| crystal | functional | result |
|---|---|---|
| Au deposited on Pd(100) at 400 K and 2 ML/s | VASP (PBE) | surface diffusion barrier on terraces 0.601 eV; barrier for diffusion down a step 0.497 eV; log10 of the number of islands per cm² 12.64; exposed seed fraction at a nominal coverage of 1 ML 3.37 %; fraction of atoms intermixed into the seed by exchange 0.1 % |
| Pd deposited on Rh(100) at 450 K and 0.125 ML/s | VASP (PBE) | surface diffusion barrier on terraces 0.694 eV; log10 of the number of islands per cm² 12.23; exposed seed fraction at a nominal coverage of 1 ML 9.11 %; fraction of atoms intermixed into the seed by exchange 0.0 % |
| Ag deposited on Pd(100) at 315 K and 2 ML/s | VASP (PBE) | surface diffusion barrier on terraces 0.474 eV; barrier for diffusion down a step 0.469 eV; log10 of the number of islands per cm² 12.76; exposed seed fraction at a nominal coverage of 1 ML 19.8 %; fraction of atoms intermixed into the seed by exchange 0.0 % |
| Ag on Ag(100), at 207 K and 0.001 ML/s | DFT-PBE | surface diffusion barrier on terraces 0.434 eV; barrier for diffusion down a step 0.500 eV |
| homoepitaxial growth of Pd on Pd(100) at 400 K with a flux of 0.3 ML s⁻¹ | VASP (PBE) | surface diffusion barrier on terraces 0.737 eV; barrier for diffusion down a step 0.901 eV; log10 of the number of islands per cm² 12.85; exposed seed fraction at a nominal coverage of 1 ML 30.4 %; fraction of atoms intermixed into the seed by exchange 0.0 % |
| Cu deposited on Rh(100) at 320 K and 0.003 ML/s | VASP (PBE) | surface diffusion barrier on terraces 0.561 eV; barrier for diffusion down a step 0.402 eV; log10 of the number of islands per cm² 12.41; exposed seed fraction at a nominal coverage of 1 ML 7.80 %; fraction of atoms intermixed into the seed by exchange 0.0 % |
| homoepitaxial growth of Cu on Cu(100) strained by +2%, at 365 K and a flux of 0.02 ML s⁻¹ | DFT-PBE | surface diffusion barrier on terraces 0.589 eV; barrier for diffusion down a step 0.601 eV |
| Rh on Rh(100), at 500 K and 0.02 ML/s | VASP (PBE) | surface diffusion barrier on terraces 0.800 eV; barrier for diffusion down a step 1.03 eV; log10 of the number of islands per cm² 12.42; exposed seed fraction at a nominal coverage of 1 ML 31.4 %; fraction of atoms intermixed into the seed by exchange 0.0 % |